First-principles data

an extra Li atom in amorphous ZrB2, relaxed from the largest voids, mean over sites / r2SCAN (remark: this method missed its lab check; a learned potential made the glass; single hops understate the barrier to diffusion) / lowest barrier for a single hop: 1.78 eV / E_sol(TS) of the lowest-barrier hop, ref. bulk Li: 2.09 eV
an extra Li atom in amorphous W4N, relaxed from the largest voids, mean over sites / PBEsol on r²SCAN geometries (remark: the same calculation in r2SCAN missed its lab check; a learned potential made the glass; some hops don't start from their lowest state; single hops understate the barrier to diffusion) / lowest barrier for a single hop: 1.46 eV / E_sol(TS) of the lowest-barrier hop, ref. bulk Li: 1.58 eV
an extra In atom in amorphous Ti38B25N37, relaxed from the largest voids, mean over sites / PBEsol on r²SCAN geometries (remark: the same calculation in r2SCAN missed its lab check; a learned potential made the glass; single hops understate the barrier to diffusion) / lowest barrier for a single hop: 1.91 eV / E_sol(TS) of the lowest-barrier hop, ref. bulk In: 3.52 eV
interstitial Li in amorphous W₃₆Si₁₄N₅₀, relaxed from the largest voids, mean over sites / RPBE on r²SCAN geometries (remark: the same calculation in r2SCAN missed its lab check; a learned potential made the glass; single hops understate the barrier to diffusion) / lowest barrier for a single hop: 1.21 eV
interstitial V in amorphous Ta₅₀N₃₂O₁₈, relaxed from the largest voids, mean over sites / r2SCAN (remark: this method missed its lab check; a learned potential made the glass; other atoms move most in some hops; some hops don't start from their lowest state; single hops understate the barrier to diffusion) / lowest barrier for a single hop: 0.86 eV
interstitial Zr in amorphous ZrB₂, relaxed from the largest voids, mean over sites / PBEsol on r²SCAN geometries (remark: the same calculation in r2SCAN missed its lab check; a learned potential made the glass; the glass settled further at some sites; single hops understate the barrier to diffusion) / lowest barrier for a single hop: 2.49 eV / E_sol(TS) of the lowest-barrier hop, ref. bulk Zr: 2.92 eV
an extra Re atom in amorphous Cu50Zr50, relaxed from the largest voids, mean over sites / PBEsol on r²SCAN geometries (remark: the same calculation in r2SCAN missed its lab check; a learned potential made the glass; single hops understate the barrier to diffusion) / lowest barrier for a single hop: 0.82 eV
interstitial Y in amorphous Ir₄₅Ta₅₅, relaxed from the largest voids, mean over sites / RPBE on r²SCAN geometries (remark: the same calculation in r2SCAN missed its lab check; a learned potential made the glass; single hops understate the barrier to diffusion) / lowest barrier for a single hop: 2.92 eV